We ran LDA on hexagonal MgZnO2 [P-6m2, hexagonal] (under an applied pressure of 1.5 GPa) and found that its mean atomic volume is 10.9 Å3/atom.
When cubic W2ZnS4 [Fd-3m, cubic] is calculated with GGA-PBEsol, the mean atomic volume is 17.4 Å3/atom.
When tetragonal LuMo5 [P4/mmm, tetragonal] (uniaxially strained by +0.5% along [100]) is calculated with HSE, the mean atomic volume is 16.9 Å3/atom.
We ran PET-MAD-S 1.6 (machine-learned potential) on tetragonal CsRbGeBr2Cl2 [I4mm, tetragonal] and found that its mean atomic volume is 36.3 Å3/atom.
When cubic Li3Ga [Fm-3m, cubic] is calculated with HSE, the mean atomic volume is 16.0 Å3/atom.
We ran HSE on tetragonal Mg4Au3Ga [P4/mmm, tetragonal] and found that its mean atomic volume is 18.0 Å3/atom.
We ran rVV10 on orthorhombic Sn2Cl3Br [Cmcm, orthorhombic] and found that its mean atomic volume is 33.6 Å3/atom.
We ran PET-OMat-S (machine-learned potential) on BaCaMg [I4mm] (+2% biaxial strain in the (110) plane) and found that its mean atomic volume is 43.0 Å3/atom.
When monoclinic SrCaO4 [P2/c, monoclinic] is calculated with BLYP+D3(BJ), the mean atomic volume is 14.1 Å3/atom.
We ran GGA-PBEsol on La3AuGa2 [P4/mmm] and found that its mean atomic volume is 25.5 Å3/atom.
We ran HSE on tetragonal Zn4LaCd [P4/mmm, tetragonal] and found that its mean atomic volume is 19.9 Å3/atom.
When rhombohedral Co4P4SeS3 [R3, rhombohedral] (+2.4% (10-10) biaxial strain) is calculated with GGA-PBEsol, the mean atomic volume is 13.5 Å3/atom.